{"compound": "2H-BaNiO3", "space_group": "P63/mmc", "system": "temperature: 300", "method": "Boltzmann equation in r²SCAN+U+rVV10", "average lattice thermal conductivity at 300 K from the Boltzmann transport equation with r2SCAN+U [W/m-K]": 16.52, "lattice thermal conductivity along the least conductive direction at 300 K (BTE, r2SCAN+U) [W/m-K]": 2.87, "ratio of maximum to minimum directional lattice thermal conductivity at 300 K from the Boltzmann transport equation with r2SCAN+U": 15.28, "mean relative phonon linewidth at 300 K (BTE, r2SCAN+U) [%]": 1.63, "proportion of κ_lat due to intermode phonon tunnelling at 300 K (Boltzmann transport, r²SCAN+U) [%]": 2.03}
{"compound": "Cr2 Ni2 O9 Ti2", "space_group": "P3̄c1", "system": "temperature: 300", "method": "Boltzmann equation in r²SCAN+U", "remark": "without scattering by spins", "average lattice thermal conductivity at 300 K from the Boltzmann transport equation with r2SCAN+U [W/m-K]": 10.68, "smallest eigenvalue of the κ_lat tensor (r2SCAN+U, T = 300 K) [W/m-K]": 10, "ratio of maximum to minimum directional lattice thermal conductivity at 300 K from the Boltzmann transport equation with r2SCAN+U": 1.10}
{"compound": "iron antimonate", "space_group": "Cmmm", "system": "temperature: 300, grain: 20", "method": "Boltzmann equation in r²SCAN+U", "remark": "without scattering by spins", "average lattice thermal conductivity at 300 K from the Boltzmann transport equation with r2SCAN+U [W/m-K]": 29.80, "lattice thermal conductivity along the least conductive direction at 300 K (BTE, r2SCAN+U) [W/m-K]": 18.93, "ratio of maximum to minimum directional lattice thermal conductivity at 300 K from the Boltzmann transport equation with r2SCAN+U": 2.23, "mean phonon thermal conductivity κph at 300 K and 20 nm grain size calculated using r2SCAN with a Hubbard U correction [W/m-K]": 9.6}
{"compound": "Ba1 Cu2 Ge1 O4", "space_group": "I4₁/acd", "system": "temperature: 300", "method": "Boltzmann equation in r²SCAN+U", "average lattice thermal conductivity at 300 K from the Boltzmann transport equation with r2SCAN+U [W/m-K]": 1.52, "lattice thermal conductivity along the least conductive direction at 300 K (BTE, r2SCAN+U) [W/m-K]": 1.27, "ratio of maximum to minimum directional lattice thermal conductivity at 300 K from the Boltzmann transport equation with r2SCAN+U": 1.61, "mean relative phonon linewidth at 300 K (r2SCAN+U) [%]": 4.4, "relative coherence contribution to the lattice thermal conductivity at 300 K (r2SCAN+U) [%]": 31}
{"compound": "potassium cuprate(III)", "space_group": "Cmcm", "system": "temperature: 300", "method": "Boltzmann equation in r²SCAN+U", "average lattice thermal conductivity at 300 K from the Boltzmann transport equation with r2SCAN+U [W/m-K]": 6.20, "smallest eigenvalue of the κ_lat tensor (r2SCAN+U, T = 300 K) [W/m-K]": 2.04, "κL,max/κL,min (r2SCAN+U, 300 K)": 6.5, "mean relative phonon linewidth at 300 K (r2SCAN+U) [%]": 2.5, "proportion of κ_lat due to intermode phonon tunnelling at 300 K (Boltzmann transport, r²SCAN+U) [%]": 4.11}
{"compound": "F1 Fe1 Ge1 O3", "space_group": "Amm2", "system": "temperature: 300, grain: 20", "method": "Boltzmann equation in r²SCAN+U", "remark": "without scattering by spins", "average lattice thermal conductivity at 300 K from the Boltzmann transport equation with r2SCAN+U [W/m-K]": 11.66, "lattice thermal conductivity along the least conductive direction at 300 K (BTE, r2SCAN+U) [W/m-K]": 5.35, "ratio of maximum to minimum directional lattice thermal conductivity at 300 K from the Boltzmann transport equation with r2SCAN+U": 3.27, "mean phonon thermal conductivity κph at 300 K and 20 nm grain size calculated using r2SCAN with a Hubbard U correction [W/m-K]": 6.0}
{"compound": "Al1 Be3 Cu1 O5", "space_group": "R3m", "system": "temperature: 300, grain: 20", "method": "Boltzmann equation in r²SCAN+U", "average lattice thermal conductivity at 300 K from the Boltzmann transport equation with r2SCAN+U [W/m-K]": 85.23, "lattice thermal conductivity along the least conductive direction at 300 K (BTE, r2SCAN+U) [W/m-K]": 34.11, "ratio of maximum to minimum directional lattice thermal conductivity at 300 K from the Boltzmann transport equation with r2SCAN+U": 3.25, "mean relative phonon linewidth at 300 K (BTE, r2SCAN+U) [%]": 0.37, "proportion of κ_lat due to intermode phonon tunnelling at 300 K (Boltzmann transport, r²SCAN+U) [%]": 0.29, "mean phonon thermal conductivity κph at 300 K and 20 nm grain size calculated using r2SCAN with a Hubbard U correction [W/m-K]": 23.5}
{"compound": "Cd1 Mn2 O4 Zn1", "space_group": "I4̄", "system": "temperature: 300, grain: 50", "method": "Boltzmann equation in r²SCAN+U", "remark": "without scattering by spins", "average lattice thermal conductivity at 300 K from the Boltzmann transport equation with r2SCAN+U [W/m-K]": 8.76, "lattice thermal conductivity along the least conductive direction at 300 K (BTE, r2SCAN+U) [W/m-K]": 7.14, "ratio of maximum to minimum directional lattice thermal conductivity at 300 K from the Boltzmann transport equation with r2SCAN+U": 1.34, "mean phonon thermal conductivity κph at 300 K and 50 nm grain size calculated using r2SCAN with a Hubbard U correction [W/m-K]": 4.7}
{"compound": "Ag3 Ga3 O12 W2", "space_group": "Ia3̄d", "system": "temperature: 300", "method": "Boltzmann equation in r²SCAN+U", "average lattice thermal conductivity at 300 K from the Boltzmann transport equation with r2SCAN+U [W/m-K]": 1.64, "lattice thermal conductivity along the least conductive direction at 300 K (BTE, r2SCAN+U) [W/m-K]": 1.64, "ratio of maximum to minimum directional lattice thermal conductivity at 300 K from the Boltzmann transport equation with r2SCAN+U": 1.00, "mean relative phonon linewidth at 300 K (r2SCAN+U) [%]": 4.0, "relative coherence contribution to the lattice thermal conductivity at 300 K (r2SCAN+U) [%]": 46}
{"compound": "AgCu3O2", "space_group": "I4132", "system": "temperature: 300", "method": "Boltzmann equation in r²SCAN+U", "average lattice thermal conductivity at 300 K from the Boltzmann transport equation with r2SCAN+U [W/m-K]": 1.54, "lattice thermal conductivity along the least conductive direction at 300 K (BTE, r2SCAN+U) [W/m-K]": 1.54, "ratio of maximum to minimum directional lattice thermal conductivity at 300 K from the Boltzmann transport equation with r2SCAN+U": 1.00, "mean relative phonon linewidth at 300 K (BTE, r2SCAN+U) [%]": 5.40, "proportion of κ_lat due to intermode phonon tunnelling at 300 K (Boltzmann transport, r²SCAN+U) [%]": 26.19}
{"compound": "Cu2 Mg1 O4", "space_group": "P2/m", "system": "temperature: 300", "method": "Boltzmann equation in r²SCAN+U", "average lattice thermal conductivity at 300 K from the Boltzmann transport equation with r2SCAN+U [W/m-K]": 26.85, "smallest eigenvalue of the κ_lat tensor (r2SCAN+U, T = 300 K) [W/m-K]": 7.91, "κL,max/κL,min (r2SCAN+U, 300 K)": 7.9, "mean relative phonon linewidth at 300 K (r2SCAN+U) [%]": 1.5, "proportion of κ_lat due to intermode phonon tunnelling at 300 K (Boltzmann transport, r²SCAN+U) [%]": 0.99}
{"compound": "F4 Li1 O1 W1", "space_group": "P4/n", "system": "temperature: 300", "method": "Boltzmann equation in r²SCAN+U", "remark": "without scattering by spins", "average lattice thermal conductivity at 300 K from the Boltzmann transport equation with r2SCAN+U [W/m-K]": 2.29, "smallest eigenvalue of the κ_lat tensor (r2SCAN+U, T = 300 K) [W/m-K]": 1.32, "κL,max/κL,min (r2SCAN+U, 300 K)": 3.2}
{"compound": "La2Cu2O5", "space_group": "Pna21", "system": "temperature: 300", "method": "Boltzmann equation in r²SCAN+U", "remark": "without scattering by spins", "average lattice thermal conductivity at 300 K from the Boltzmann transport equation with r2SCAN+U [W/m-K]": 4.88, "lattice thermal conductivity along the least conductive direction at 300 K (BTE, r2SCAN+U) [W/m-K]": 4.19, "ratio of maximum to minimum directional lattice thermal conductivity at 300 K from the Boltzmann transport equation with r2SCAN+U": 1.43}
{"compound": "sodium trititanate", "space_group": "P2₁/m", "system": "temperature: 300", "method": "Boltzmann equation in r²SCAN+U", "average lattice thermal conductivity at 300 K from the Boltzmann transport equation with r2SCAN+U [W/m-K]": 2.22, "smallest eigenvalue of the κ_lat tensor (r2SCAN+U, T = 300 K) [W/m-K]": 1.28, "κL,max/κL,min (r2SCAN+U, 300 K)": 2.3, "mean relative phonon linewidth at 300 K (r2SCAN+U) [%]": 6.9, "proportion of κ_lat due to intermode phonon tunnelling at 300 K (Boltzmann transport, r²SCAN+U) [%]": 34.37}
{"compound": "Cu4O3", "space_group": "I41/amd", "system": "temperature: 300, grain: 50", "method": "Boltzmann equation in r²SCAN+U", "remark": "without scattering by spins", "average lattice thermal conductivity at 300 K from the Boltzmann transport equation with r2SCAN+U [W/m-K]": 14.05, "lattice thermal conductivity along the least conductive direction at 300 K (BTE, r2SCAN+U) [W/m-K]": 10.24, "ratio of maximum to minimum directional lattice thermal conductivity at 300 K from the Boltzmann transport equation with r2SCAN+U": 1.56, "mean phonon thermal conductivity κph at 300 K and 50 nm grain size calculated using r2SCAN with a Hubbard U correction [W/m-K]": 8.1}
{"compound": "RbNaMo2O4", "space_group": "R-3m", "system": "temperature: 300", "method": "Boltzmann equation in r²SCAN+U", "remark": "without scattering by spins", "average lattice thermal conductivity at 300 K from the Boltzmann transport equation with r2SCAN+U [W/m-K]": 13.64, "smallest eigenvalue of the κ_lat tensor (r2SCAN+U, T = 300 K) [W/m-K]": 4.78, "κL,max/κL,min (r2SCAN+U, 300 K)": 3.8}